DD-PBE0 on HSE06 geometries predicts that Sb on Si's site next to a vacancy of Si in diamond cubic Si (space group Fd-3m) (charge 0, spin 1/2, about Cs symmetry, nucleus: Si with 3 Si at 2.34 to 2.35 Å, with the most spin) (remark: the ground state is unsure; the isotropic part lacks core polarization) has an isotropic HFCC of ²⁹Si of -273 MHz and an axial spin-dipolar term b of the ²⁹Si A-tensor (A∥ = a<sub>iso</sub> + 2b) of -50.7 MHz.